Computed values

Compound, Symmetry, Functional, Result
La2Pd4Cu3, Cmce, r2SCAN meta-GGA, occupation n_5d per La atom 2.2; DOS-weighted average of E − E_F over occupied La 5d states -2.92 eV; occupation n_4f per La atom 0.2; DOS-weighted average of E − E_F over occupied La 4f states -2.51 eV; occupation n_4d per Pd atom 9.3; DOS-weighted average of E − E_F over occupied Pd 4d states -3.20 eV
MgRhAu2, P4/mmm, r2SCAN meta-GGA, density of electronic states at ε_F 0.52 per eV per atom
Ba5RhBr5, C2/m, r2SCAN+rVV10, magnetic moment 0.00 Bohr magnetons per atom
Sc2BrCl3, C2/m, r2SCAN+rVV10, hole density-of-states effective mass 4.5 mₑ; valence band effective density of states N_v at 300 K 2.4e+20 per cm³; valence-band separation E_v1 − E_v2 within the VBM spin channel 0.07 eV